Simulation summary

Ni₂Pt₂Pd₃Mn₃ in P4mm
functional: PBEsol
average volume per atom: 13.5 A^3/atom

CuNi₂Pd₄Co in P4mm
functional: r²SCAN
average volume per atom: 13.0 A^3/atom

Ni₅PdFe₂ in Pmmm
functional: SevenNet-0 (machine-learned potential)
average volume per atom: 11.6 A^3/atom

Nb₂SSeTe₂ in P3m1, P3m1 order with 31% unlike pairs
functional: rev-vdW-DF2
average volume per atom: 23.8 A^3/atom